Calculated properties

r2SCAN+rVV10 gives Cs$_{2}$KYbBr$_{6}$ [Fm$\bar{3}$m, no. 225] a shortest Yb–Br bond length of 2.73 Å, a shortest K–Br bond length of 3.05 Å and a shortest Cs–Br bond length of 4.09 Å.
r2SCAN+U gives NaLuFeO$_{3}$ [Cmcm, no. 63] a shortest Fe–O bond length of 1.87 Å, a shortest Lu–O bond length of 2.18 Å and a shortest Na–O bond length of 2.42 Å.
r2SCAN+rVV10 predicts that monoclinic K₃USe₄ [P2/c, monoclinic] has a shortest U–Se bond length of 2.69 Å and a shortest K–Se bond length of 3.16 Å.
r2SCAN gives YMg$_{2}$Sn$_{2}$ [Cmcm, no. 63] a shortest Mg–Sn bond length of 2.97 Å, a Sn–Sn nearest-neighbor distance of 3.13 Å and a shortest Y–Sn bond length of 3.20 Å.
r2SCAN predicts that Ni$_{2}$PdGe$_{2}$ [Pm, no. 6] has a shortest Ni–Ge bond length of 2.35 Å and a shortest Pd–Ge bond length of 2.44 Å.
r2SCAN predicts that GdLuCu$_{2}$O$_{2}$Te$_{2}$ [P4mm, no. 99] has a shortest Lu–O bond length of 2.22 Å, a shortest Gd–O bond length of 2.29 Å and a shortest Cu–Te bond length of 2.65 Å.
r2SCAN predicts that Sc5HfIn3 [P63/mcm] has a shortest Sc–In bond length of 2.89 Å, a Hf–Hf nearest-neighbor distance of 3.12 Å and a Sc–Sc nearest-neighbor distance of 3.12 Å.
r2SCAN predicts that Y$_{3}$Ag$_{3}$Zn$_{2}$ [P$\bar{6}$2m, no. 189] has a shortest Ag–Zn bond length of 2.81 Å and a shortest Y–Zn bond length of 2.97 Å.
r2SCAN+rVV10 gives Cu2HfCl6 [C2/c] a shortest Cu–Cl bond length of 2.13 Å and a shortest Hf–Cl bond length of 2.31 Å.
r2SCAN+rVV10 gives HfP$_{2}$S$_{8}$ [C2/m, no. 12] a shortest P–S bond length of 2.01 Å, a S–S nearest-neighbor distance of 2.10 Å and a shortest Hf–S bond length of 2.52 Å.
r2SCAN gives Li4NdHo3Se8 [R-3m] a shortest Li–Se bond length of 2.80 Å, a shortest Ho–Se bond length of 2.85 Å and a shortest Nd–Se bond length of 2.92 Å.
r2SCAN+rVV10 predicts that Rb$_{3}$CaHg$_{2}$Cl$_{9}$ [P$\bar{3}$m1, no. 164] has a shortest Hg–Cl bond length of 2.63 Å, a shortest Ca–Cl bond length of 2.66 Å and a shortest Rb–Cl bond length of 3.68 Å.
r2SCAN predicts that Tb$_{3}$Al$_{2}$ [P4$_{2}$/mnm, no. 136] has an Al–Al nearest-neighbor distance of 2.76 Å and a shortest Tb–Al bond length of 3.08 Å.
r2SCAN predicts that CoPd [Cmcm] has a Co–Co nearest-neighbor distance of 2.37 Å and a shortest Co–Pd bond length of 2.59 Å.
r2SCAN+rVV10 gives SrCa$_{5}$Po$_{6}$ [C2/m, no. 12] a shortest Ca–Po bond length of 3.21 Å and a shortest Sr–Po bond length of 3.34 Å.
r2SCAN predicts that Li5IrO6 [C2/m] has a shortest Ir–O bond length of 1.89 Å and a shortest Li–O bond length of 2.03 Å.
r2SCAN predicts that Sc$_{6}$Ni$_{2}$Ag [Immm, no. 71] has a Ni–Ni nearest-neighbor distance of 2.46 Å, a shortest Sc–Ni bond length of 2.51 Å and a shortest Sc–Ag bond length of 2.81 Å.
r2SCAN gives Ag$_{4}$Te$_{2}$Se [C2/m, no. 12] a shortest Ag–Se bond length of 2.71 Å and a shortest Ag–Te bond length of 2.84 Å.
r2SCAN+U gives KMnScF$_{6}$ [P$\bar{3}$1c, no. 163] a shortest Sc–F bond length of 2.02 Å, a shortest Mn–F bond length of 2.13 Å and a shortest K–F bond length of 2.68 Å.
r2SCAN gives Ca4AuGa [C2/c] a shortest Ca–Au bond length of 3.03 Å and a shortest Ca–Ga bond length of 3.04 Å.
r2SCAN predicts that ordered K$_{0.5}$Na$_{0.5}$B$_{6}$H$_{6}$ [P1, no. 1] has a shortest B–H bond length of 1.19 Å, a shortest Na–H bond length of 2.19 Å and a shortest K–H bond length of 2.54 Å.
r2SCAN gives MgV$_{6}$P$_{4}$ [P$\bar{6}$m2, no. 187] a shortest V–P bond length of 2.34 Å and a shortest Mg–P bond length of 2.81 Å.
r2SCAN predicts that Ag$_{2}$Cu$_{2}$NpS$_{4}$ [C2/m, no. 12] has a shortest Cu–S bond length of 2.29 Å, a shortest Ag–S bond length of 2.68 Å and a shortest Np–S bond length of 2.69 Å.
r2SCAN predicts that Na$_{2}$Cr$_{2}$As$_{2}$H [I4/mmm, no. 139] has a shortest Cr–H bond length of 1.98 Å, a shortest Cr–As bond length of 2.59 Å and a shortest Na–H bond length of 2.64 Å.
r2SCAN gives Pt2Au [P-3m1] a Pt–Pt nearest-neighbor distance of 2.80 Å and an Au–Au nearest-neighbor distance of 2.81 Å.
r2SCAN+U+rVV10 gives Pb$_{2}$MnI$_{6}$ [P$\bar{3}$1m, no. 162] a shortest Mn–I bond length of 2.95 Å and a shortest Pb–I bond length of 3.22 Å.
r2SCAN+rVV10 predicts that LiPbMgCl$_{5}$ [C2/c, no. 15] has a shortest Li–Cl bond length of 2.27 Å, a shortest Mg–Cl bond length of 2.44 Å and a shortest Pb–Cl bond length of 2.90 Å.
r2SCAN predicts that Mg$_{4}$ZrRh$_{5}$ [P4/mmm, no. 123] has a shortest Mg–Rh bond length of 2.66 Å and a shortest Zr–Rh bond length of 2.74 Å.
r2SCAN+rVV10 predicts that TlCdBr$_{2}$Cl [P4/mmm, no. 123] has a shortest Cd–Cl bond length of 2.55 Å, a shortest Cd–Br bond length of 2.72 Å and a shortest Tl–Br bond length of 3.73 Å.
r2SCAN predicts that TaRuIrGa [I$\bar{4}$m2, no. 119] has a shortest Ru–Ga bond length of 2.70 Å, a shortest Ta–Ir bond length of 2.70 Å and a shortest Ta–Ru bond length of 2.70 Å.
r2SCAN gives Zr2MoCu [Fm-3m] a shortest Zr–Cu bond length of 2.86 Å and a shortest Zr–Mo bond length of 2.86 Å.
r2SCAN predicts that TiRhGa3 [Pm-3m] has a shortest Rh–Ga bond length of 2.56 Å, a Ga–Ga nearest-neighbor distance of 2.73 Å and a shortest Ti–Ga bond length of 2.75 Å.